formula & space group & functional & effective mass of electrons [m_0] \\
\hline
rhombohedral Ba2TeI2 & R-3m & GLLB-SC & 0.69 \\